Q: What does DFT-HSE06 give for V_Al (q = 0) (next to 4 P) in monoclinic Ga3Al3P4As2 (Cm) (36-atom cell) (remark: doubtful: the moment doesn't fit the electron count, so bands are partly filled on this k-mesh)?
A: The computed widest band gap in the vicinity of the Fermi level is 1.467 eV, the computed electronic gap between occupied and empty levels is 0.000 eV, the total spin magnetic moment of the cell is 1.5 μB and the maximum atom-resolved spin moment is 0.308 μB.

Q: What does HLE16 give for orthorhombic ordered MgS0.2Se0.8 (Immm)?
A: The computed widest band gap in the vicinity of the Fermi level is 2.668 eV and the computed electronic gap between occupied and empty levels is 2.668 eV.

Task: estimate the r2SCAN+D3(BJ) result for a neutral O vacancy (site 8 of 8) in ScAlNb2O8 (Cm) (36-atom cell).
Answer: computed widest band gap in the vicinity of the Fermi level 2.735 eV and computed electronic gap between occupied and empty levels 1.035 eV

Q: What does DFT-r2SCAN give for rhombohedral UCdO4?
A: The computed widest band gap in the vicinity of the Fermi level is 2.263 eV and the computed electronic gap between occupied and empty levels is 2.263 eV.

Q: What does DFT-HSE06 give for Fe_Si in orthorhombic zinc silicon nitride (25% Fe)?
A: The computed widest band gap in the vicinity of the Fermi level is 1.713 eV, the computed electronic gap between occupied and empty levels is 0.000 eV, the total spin magnetic moment of the cell is 4 μB and the maximum atom-resolved spin moment is 3.668 μB.

Q: What does DFT-HSE06 give for Hg substituting for Al (site 4 of 4) in GaAl7As8 (Amm2) (1 in 21)?
A: The computed widest band gap in the vicinity of the Fermi level is 1.877 eV and the computed electronic gap between occupied and empty levels is 0.000 eV.

Task: estimate the r2SCAN+rVV10 result for Ti substituting for V (site 2 of 2) in Sc3VO6 (R-3) (1 in 4).
Answer: computed widest band gap in the vicinity of the Fermi level 2.716 eV and computed electronic gap between occupied and empty levels 0.070 eV

Task: estimate the HSE06+D3(BJ) result for Ge_Ga (next to 1 In and 3 Se) in trigonal In4Ga2TeSe5 (P3m1) (1 in 6).
Answer: computed widest band gap in the vicinity of the Fermi level 0.375 eV, computed electronic gap between occupied and empty levels 0.000 eV, total spin magnetic moment of the cell 1 μB and maximum atom-resolved spin moment 0.154 μB